Computed values

compound & space group & case & method & remark & result \\
\hline
O1 Zn1 & - & interstitial ruthenium atom, optimal growth conditions for doping, Ru at 0 eV on a chemical-potential scale where the pure element is 0 & r2SCAN with HSE06 band edges & a lower state may be missing; the defect may not keep this charge in a larger cell; an unsure finite-size correction; not checked against measurements & formation energy in the +5 charge state with the Fermi level at the valence band maximum 0.41 eV \\
amorphous In-Ga-Zn-O (In:Ga:Zn = 1:1:4) & - & O atom (bonded to 1 In, 1 Ga and 1 Zn at 1.82 to 2.08 Å), quenched structure 4, no defects & LAK on r2SCAN geometries & such values missed their lab check; a learned potential made the glass & ¹⁷O quadrupolar coupling constant C_Q 4.75 MHz \\
the first transition state in the aqueous cleavage of the Si-N bond of Si(OSi(OH)3)(OH)2-NHSiH3 (a cluster model of nitride with silica on it) by HF & - & 3 further explicit waters, etchant at 1 mol/L, associative path; at this point: Si-F forms & B3LYP-D4/C-PCM & - & Si–N distance to the leaving group 1.871 angstrom; magnitude of the imaginary vibrational frequency 165 cm⁻¹; Si-F distance (forming bond) 2.395 angstrom; ∠(forming bond, bond to LG) 179 ° \\
hydroxylated α-quartz SiO₂(0001) (9.7 geminal silanols/nm²) & - & etch step (*O)SiF3 + COF2(g) → *OCOF + SiF4(g) (COF2 breaking the last Si-O back bond; once the site has reacted with 1 HF), computational cell spanning 1.44 nm² in the surface plane & r2SCAN+rVV10 & - & Si-F distance at the transition state (a bond that the reaction forms) 2.07 Å; O-C distance at the transition state (a bond that the reaction forms) 1.74 Å; scissile F–C bond length in the transition structure 1.45 angstrom; scissile Si–O bond length in the transition structure 1.82 angstrom; lower limit for the imaginary reaction-coordinate frequency of the activated complex 260 cm⁻¹ \\
low-density amorphous InGaZnO₄ (5.24 g/cm³) & - & O atom (of a hydroxyl; neighbours Zn at 1.96 Å (which has 3 O), Zn at 2.16 Å (5 O), In at 2.22 Å (3 O); H at 0.984 Å; 0.98 Å from the defect) at interstitial H (charge -1; as a hydroxyl; nearest metals Zn at 2.3 Å, Zn at 2.6 Å, In at 2.9 Å, In at 3.0 Å and In at 3.3 Å) & DFT-r2SCAN & not checked against measurements; a learned potential made the glass; metals trap two of the electrons, and in HSE06 such forms are almost never as stable as charge +1; without the cell's charged background, about 0.2 eV higher per unit of positive charge; with the core hole its sign may differ & initial-state O 1s core-level shift (CLS) from the mean O binding energy in the defect-free film 1.12 eV; initial-state O 1s core-level binding energy shift relative to the same atom in the defect-free structure 0.19 eV \\
gas-phase dissociative electron attachment e⁻ + HfCl2(NEt2) → HfCl2 + NEt2⁻ & - & - & ωB97M-V//ωB97X-D3(BJ) & not checked against measurements & thermochemical threshold at 0 K 3.26 eV \\
a-Al₂O₃ with an OH site density of 7.2 sites/nm² & - & Mo(C6H6)2 adsorbed on a full inhibitor layer of aniline (bound by aniline + OH* → C6H6N* + H2O; 4.5 per nm²), cell footprint 1.11 nm² & transition-state theory on rev-vdW-DF2//r2SCAN+rVV10 & not checked against measurements; a structure isn't fully relaxed; one patch of a glass that a learned potential made; the slab has a lower form; with estimated vibrations & Arrhenius activation energy for molecular desorption (250 °C) 0.38 eV; log10 of the molecular desorption rate constant in s⁻¹ at 150 °C 11.8; log10 of the molecular desorption rate constant in s⁻¹ at 250 °C 12.7 \\
clean Ru(0001) & - & reaction Ru(tmm)(CO)3 → Ru(tmm)(CO)2* + CO* (Ru(tmm)(CO)3 = tricarbonyl(trimethylenemethane)ruthenium) at a full inhibitor layer of trimethylamine (bound by NMe3 → C3H8N* + ½ H2; 3.2 per nm²), less one molecule per cell,, 1.57 nm² surface unit cell, gas-phase pressure of 10 Pa & transition-state theory on r2SCAN+rVV10 & not checked against measurements; from a constrained structure, not a true saddle; the inhibitors move aside, over an unknown barrier; the top may be a constrained point on the way into the layer; with estimated vibrations & log10 of the prefactor of the reaction from the adsorbed state in s⁻¹ at 250 °C 12.8; log10 of the rate constant from the adsorbed state in s⁻¹ at 250 °C 7.5 \\
the third transition state in the aqueous cleavage of the Hf-O bond of Hf(OH)3-OAl(OH)2(H2O) (a cluster model of doped or mixed HfO2) by HF2⁻ & - & 3 further explicit waters, etchant at 1 mol/L, a path on which the metal first binds the new group; at this point: Hf-O breaks & B3LYP-D4/C-PCM & - & Hf–O distance to the leaving group 3.441 angstrom; magnitude of the imaginary vibrational frequency 91 cm⁻¹ \\
gaseous SiEt(NMe2) & - & name: (dimethylamido)(ethyl)silicon & binary-encounter-Bethe (BEB) theory on Hartree-Fock orbitals with an ωB97M-V threshold & not checked against measurements & Maxwellian EII rate coefficient at kT_e = 2 eV 8.5e-16 m³/s; Maxwellian EII rate coefficient at kT_e = 3 eV 5.1e-15 m³/s; Maxwellian EII rate coefficient at kT_e = 5 eV 2.7e-14 m³/s; Maxwellian EII rate coefficient at kT_e = 10 eV 1.3e-13 m³/s \\
Rh & Fm3̄m & slip by 1/6[11-2] on (111), 3% out-of-plane compression, with work against the resulting constant stress counted in the energy & DFT-r2SCAN & - & length of the slip vector, b 1.552 angstrom \\
an isolated pair of neutral Ne and As atoms & - & lowest electronic state found, relative to the separate atoms & scalar-relativistic r2SCAN & not checked against measurements & interatomic potential at 0.15 Å 10970.1 eV; interatomic potential at 0.2 Å 6330.3 eV; interatomic potential at 0.25 Å 4050.9 eV; interatomic potential at 0.3 Å 2662.2 eV; interatomic potential at 0.35 Å 1805.1 eV; interatomic potential at 0.4 Å 1262.9 eV \\
single gas-phase pair of neutral C and Br atoms & - & energy: CM frame, scattering: classical, potential: repulsive part, state: lowest found & scalar-relativistic Hartree-Fock & not checked against measurements & transport cross section at 100 eV 2.51 Å²; transport cross section at 300 eV 1.38 Å²; transport cross section at 1000 eV 0.614 Å²; transport cross section at 3000 eV 0.259 Å² \\
gaseous BCl3(py) & - & name: trichloro(pyridine)boron & ωB97M-V//ωB97X-D3(BJ) & - & ΔE_relax (cation, neutral geometry → cation geometry) -0.58 eV; E(anion//anion) − E(anion//neutral) -0.33 eV \\
amorphous In-Ga-Zn-O (In:Ga:Zn = 3:1:2) & - & O atom (bonded to 4 In; 3.05 Å from the defect) at interstitial H (charge -1; as H on metal; nearest metals Zn at 1.7 Å, In at 1.9 Å, Ga at 2.4 Å, Zn at 3.2 Å and In at 3.3 Å) & HSE06 on r2SCAN geometries & such values missed their lab check; a learned potential made the glass; usually not the lowest form at this charge & ¹⁷O quadrupolar coupling constant C_Q 2.51 MHz \\
subsurface interstitial N under the Si-terminated IrSi(011) surface & - & axes b < a < c, 1.3 N atoms/nm², most stable site 2.15 to 4.3 Å deep & rev-vdW-DF2 & a whole plane shifted sideways, so it may depend on the slab's size & height of N relative to the top atomic plane of the clean surface -4.49 angstrom; N–Si nearest-neighbour distance 1.72 angstrom; N–Ir nearest-neighbour distance 2.04 angstrom; Bader charge of the nitrogen atom -1.27 e \\
clean Mo(110) & - & N atom (bonded to 2 C and Si, and to Mo of the surface) of intact adsorbed SiMe3(NEt2), adsorption density 0.89 nm⁻² & r2SCAN on r2SCAN+rVV10 geometries & - & Bader effective charge of nitrogen in the ground state -1.44 e; q_Bader(N) with the core hole (hole charge included) -1.30 e; number of electrons gained by the adsorbate on core-hole formation from Bader analysis, which overestimates the charge transfer 0.43 \\
w-Al₀.₈₃Sc₀.₁₇N:La with La at 12.5% of cation sites & - & zero stress, one Al₃₄Sc₈La₆N₄₈ special quasirandom structure (SQS) & DFT-HSE06 & - & open-circuit LA velocity along c, v_L^D 8.22 km s⁻¹ \\
Hf-doped InGaZnO₄ (R3m, 25% of In sites substituted, 3.1×10²¹ cm⁻³) & - & Ga/Zn layer-ordered crystal, periodic neutral dopants, pristine r2SCAN cell, no SOC & HSE06 on r2SCAN geometries & not checked against measurements & VBM shift upon doping, with host-core alignment 0.020 eV; remaining spectral weight at the top of the valence band 98 %; projection of the VBM state onto Hf 0.1 %; ΔE_C on doping (host-core aligned) -0.147 eV; Bloch character retained by the conduction band edge 97 %; percentage contribution of hafnium to the conduction band minimum (CBM) 2.8 % \\
gas-phase protolysis MoCp(CO)2(NO) + N2H4 → Mo(NH2NH)(CO)2(NO) + CpH & - & - & CCSD(T)//ωB97X-D3(BJ) & the same calculation in ωB97M-V missed its lab check on transition metals' reaction enthalpies & ΔH_rxn at 298 K 138.8 kJ/mol \\
the gas-phase reaction IrCp(CO)(PMe3) → IrCp(CO) + PMe3 & - & - & a collision-limit estimate on PBE0-D3(BJ) & not checked against measurements; a ground state's spin is unsure & log₁₀ of the upper-bound high-pressure-limit rate coefficient in s⁻¹ at 200 °C -14.3; log₁₀ of the upper-bound high-pressure-limit rate coefficient in s⁻¹ at 300 °C -8.4; log₁₀ of the upper-bound high-pressure-limit rate coefficient in s⁻¹ at 400 °C -4.3 \\
silyl-transfer reaction WF₆ + SiH₄ → W(SiH₃)F₅ + HF in the gas phase & - & - & PBE0-D3(BJ)//ωB97X-D3(BJ) & not checked against measurements & enthalpy of activation at 298 K (singlet pathway, from separated reactants) 202.8 kJ/mol \\
gaseous MnCp(CO)2(NH3) & - & - & ωB97M-V//PBE0-D3(BJ) & - & multiplicity of the most stable spin state 1 \\
HfO₂ (amorphous) & - & reaction Hf-O + HBr → Hf-Br + H-O of one molecule with one Hf-O bond, at one 2.21 Å bond picked as typical, with the attacked Hf bonded to 6 O, and the leaving O to 4 Hf at angles of 92°, 97° and 121° to the bond, before the molecule comes & r2SCAN+rVV10 & a learned potential made the glass & net Bader charge of the hafnium atom under attack 2.61 e; partial charge (Bader) on the leaving O -1.35 e \\